Calculations on ZnSr4 (Pm-3m) (in the unit cell of Sr4Ag) with PET-OMat-S (machine-learned potential) (remark: without LO-TO splitting) yield a highest optical phonon frequency at Γ of 146 cm-1. With MS-B86bl, we obtain for CrCu3As2 (P-4m2) a density of electronic states g(E) within roughly 0.2 eV on either side of the Fermi level of 0.440 states/eV per atom, a spin polarization near E_F of 52.78 % and a maximum spin magnetic moment on a single atom of 2.355 μ_B.